DFT results

Task: estimate the HSE06 on r2SCAN geometries result for AlP (space group F-43m) doped with 3.8×10²⁰ cm⁻³ Te occupying 1.56% of the P sublattice (periodic neutral impurities, r2SCAN lattice of the undoped host, spin-orbit coupling neglected) (remark: not checked against measurements).
Answer: shift on doping of the lowest level into which the conduction band edge splits -0.143 eV, spectral weight of the lowest level into which the conduction band edge splits 33 %, shift on doping of the second-lowest level into which the conduction band edge splits -0.007 eV and spectral weight of the second-lowest level into which the conduction band edge splits 67 %

Task: estimate the HSE06 on r2SCAN geometries result for AlN (hexagonal, P63mc) with 2.78% Si occupancy on the Al site (1.3×10²¹ cm⁻³) (periodic charge-neutral dopants, lattice of the undoped crystal from r2SCAN, site point group m, no spin-orbit coupling) (remark: not checked against measurements; another form is close in energy, and other methods may prefer it).
Answer: shift on doping of the lowest level into which the conduction band edge splits (majority spin) -1.216 eV, spectral weight of the lowest level into which the conduction band edge splits (majority spin) 17 %, shift on doping of the second-lowest level into which the conduction band edge splits (majority spin) 0.037 eV and spectral weight of the second-lowest level into which the conduction band edge splits (majority spin) 79 %